First-principles data

| Formula | Space group | Theory | Formation energy [eV per atom] | expt. |
|---|---|---|---|---|
| GaHf5N6 | R-3m | r2SCAN meta-GGA | -1.62 | - |
| Li4TiS4 | I-4 | r²SCAN+rVV10 | -1.45 | - |
| Be7Te5Se2 | C2 | HSE06 hybrid DFT | -0.60 | - |
| CoNiSi | Pnma | r2SCAN meta-GGA | -0.41 | - |
| MoAlB4 | P-3m1 | r2SCAN meta-GGA | -0.16 | - |
| CaTiBr6 | P312 | rev-vdW-DF2 | -1.50 | - |
| germanium monosulfide | Pca2_1 | r²SCAN+D4 | -0.23 | GeS (Pnma): formation enthalpy = -69 kJ/mol (298 K) |
| Chevrel-phase YMo6S8 | - | r2SCAN meta-GGA | -1.06 | - |
| Pt5AgP | P4/mmm | r2SCAN meta-GGA | -0.22 | - |
| Sc3CO2 | I4/mmm | r2SCAN meta-GGA | -2.49 | - |
| Ti3CuAl8 | P4/mmm | r2SCAN meta-GGA | -0.43 | - |
| MgInAlO4 | P2/m | r2SCAN meta-GGA | -2.69 | - |
| TiNb2SnH2 | Ama2 | r²SCAN+rVV10 | -0.40 | - |
| Th2AuGe3 | Imm2 | r²SCAN+rVV10 | -0.70 | - |
| B4CO4 | I-4 | r2SCAN meta-GGA | -1.84 | - |
| Ni2AsTe2 | P63mc | r2SCAN meta-GGA | -0.21 | - |